Computed values

Compound  Case  Method  Remark  Local s spin magnetization inside the PAW sphere [electrons]  p contribution to the atom's net spin in its projector augmented-wave (PAW) sphere [electrons]  d contribution to the atomic spin moment inside the PAW sphere [electrons]
low-density amorphous structure of InGaZnO₄ at 5.24 grams per cubic centimetre  In atom (neighbours O at 2.08, 2.08, 2.09, 2.20 and 2.28 Å; nearest metal Zn at 3.09 Å; 4.31 Å from the defect) at an O vacancy holding one H (charge 0; as H on metal; the missing O was bonded to 2 In and 2 Zn; nearest metals In at 2.0 Å, Zn at 2.2 Å, Zn at 2.2 Å, In at 2.2 Å and Ga at 2.7 Å)  LAK on r2SCAN geometries  a learned potential made the glass; it may ionize in a larger cell; this form is never the stable one in HSE06  0.004  0.003  0.001